Calculated properties

At the RPBE on rescaled r2SCAN geometries level, an isolated 0.72 nm thick (0001) slab of tantalum nitride (TaN) [P-6m2, no. 187] (thickness 5 atomic layers, two Ta-terminated surfaces, plus an ordered top-side F adlayer, areal density 6.7 at./nm², T = 300 K, I ∥ [1-100]) (remark: not checked against measurements; functionals differ widely on its moments) shows a ballistic conductance per width G/W at -0.2 eV relative to the Fermi level of 6.54 G₀/nm, a ballistic conductance per width G/W at -0.1 eV relative to the Fermi level of 5.59 G₀/nm, a ballistic conductance per width G/W at +0.1 eV relative to the Fermi level of 3.73 G₀/nm and a ballistic conductance per width G/W at +0.2 eV relative to the Fermi level of 2.93 G₀/nm. According to DFT-r2SCAN, Sn-vacancy-assisted migration of Sn-site Hf in tetragonal rutile SnO$_{2}$ (path: the lowest for long-range travel along one line, charge -4) (remark: depends on the cell's size; not checked against measurements) has a migration energy barrier of 3.53 eV, a migration volume ΔV$_{m}$ = ∂E$_{m}$/∂P of 0.6 Å3, a ∂E$_{m}$/∂ε$_{biax}$ in the (001) plane, tensile strain positive of -39 meV/%, a lowest (signed) strain coefficient of the migration energy among orientations, under uniaxial tension along [100] of -89 meV/% and a maximum strain derivative of the migration barrier over orientations, uniaxial stress along [100] (tensile strain positive) of 74 meV/%. At the DD-PBE0 on HSE06 geometries level, a Ga substitutional in cubic diamond (C) (defect charge +1, total spin 1, approximate point group C3v) (remark: probably depends on the cell's size) shows a total carbon spin population of 1.87 electrons and a total gallium spin population of 0.13 electrons. According to r2SCAN+rVV10, a 2-atom W cluster on the bare α-MoO$_{3}$(010) surface (remark: this method missed its lab check; reactions weren't searched for, so a lower one may exist) has a ΔE (surface-bond-breaking vs lowest-energy intact configuration) of -1.02 eV. At the RPBE level, Ta at the coincidence interface of Cu(111) with Ta-terminated trigonal Ta2N(0001) (one solute atom per 0.72 nm², with Ta$_{2}$N strained -1.2% and -1.2% to fit a 13:9 surface-cell match at 13.9° rotation) (remark: the same calculation in r2SCAN missed its lab check; an idealized interface, with no sites tried inside the Ta2N; the conductor would break within itself first) shows a change in Griffith work of interfacial separation per solute atom (Rice-Wang, negative if embrittling), solute on the Ta$_{2}$N fracture surface of 1.02 eV. According to HSE06 on r2SCAN geometries, an O atom (bonded to 1 In and 3 Ga; 3.82 Å from the defect) at interstitial H (charge +1; as a hydroxyl; nearest metals Ga at 2.4 Å, In at 2.6 Å, Ga at 3.1 Å, Ga at 3.2 Å and In at 3.2 Å) in amorphous ternary oxide containing indium and gallium in a mole ratio of 1 to 2 (remark: such values missed their lab check; a learned potential made the glass; includes a lasting rearrangement of the glass) has a ¹⁷O QCC (C_Q) of 2.23 MHz. At the DFT-HSE06 level, an O atom (bonded to 1 P at 1.63 Å and 1 Si at 1.64 Å with an angle of 135°; bonded to the added P; 5.6 Å into the amorphous SiO2 from the other interface) at a Si dangling bond (backed by three O) with P in place of the Si (charge 0; 5.9 Å into the amorphous SiO2 from the interface) in a stack of crystalline Si(001) with a nitrided SiO$_{2}$ overlayer (remark: one small model of the interface) shows an IAO atomic charge of oxygen in the electronic ground state of -0.86 e. At the LAK on r2SCAN geometries level, a Zn atom (bonded to 4 O; 3.40 Å from the defect) at interstitial H (charge -1; as a hydroxyl; nearest metals Zn at 2.2 Å, In at 2.5 Å, Zn at 2.5 Å, Zn at 2.6 Å and Zn at 2.7 Å) in amorphous In-Zn oxide (In:Zn = 1:2) (remark: such values missed their lab check; a learned potential made the glass; it may ionize in a larger cell; metals trap two of the electrons, and in HSE06 such forms are almost never as stable as charge +1; includes a lasting rearrangement of the glass) shows a ⁶⁷Zn quadrupole coupling constant (C_Q) of 41.2 MHz. According to HSE06 ΔSCF on r2SCAN+rVV10 geometries, a C atom (in C4H12NSi; bonded to 2 H, N and C; one of 2 alike) of the adsorbed product of the step O-H* + SiH2(NEt2)2 → O-SiH2(NEt2)* + HNEt2 on hydroxylated bixbyite In$_{2}$O$_{3}$(111) surface with 3.4 bridging OH groups per nm² (at a coverage of 0.56/nm²) (remark: its lab check passed, but had no case like this; the product may have lower forms) has a C 1s BE (vs. E$_{vac}$ of the adsorbate-free surface, one-point calibration to experiment) of 290.03 eV. According to rev-vdW-DF2 with HSE06 band edges, Re on the Ti site in lead zirconium titanium oxide (Pb$_{2}$ZrTiO$_{6}$) [R3m, no. 160] (μ$_{i}$ = μ$_{i}$(pure element) for every species) (remark: not checked against measurements) has a formation energy (E$_{F}$ = E$_{g}$/2) of 5.07 eV and a ground-state defect charge for E$_{F}$ − E$_{V}$ = E$_{g}$/2 of 2 e. According to TASK on r2SCAN geometries, InGaZnO$_{4}$ (space group R3m) with 4% Nb substitution on the Ga sublattice (4.9×10²⁰ cm⁻³) (periodically doped crystal, Ga and Zn segregated by layer, neutral dopants in a C$_{s}$ configuration, cell held at the pristine r2SCAN size and shape, no spin-orbit interaction) (remark: not checked against measurements) has a scattering potential of the dopant for conduction electrons (product of cell volume and r.m.s. matrix element, wave vector change 0.50 Å⁻¹, 0.80 eV from the band edge) of 12 eV Å³. At the HSE06 ΔSCF on r2SCAN geometries level, Bi on Ti's site in anatase TiO2 [I41/amd] (charge -1, atom: Ti with 6 O at 1.91 to 2.01 Å, 3.2 Å from the defect) (remark: such values missed their lab check, which had only other elements) shows a Ti 2p core-level shift relative to the perfect crystal of -0.64 eV.